Bi1 Ca2 O6 Sn1 (R3), neutral hydrogen interstitial defect, 30 atoms per supercell, pure elements as reference
functional: mBEEF
remark: doubtful: it includes the strain energy of another functional's geometry
ΔE_f: 1.73 eV

Al4 As1 N1 P2 (Cm), neutral antisite nitrogen on the arsenic sublattice, 32 atoms per supercell, pure elements as reference
functional: PET-OMat-S (machine-learned potential)
ΔE_f: -0.14 eV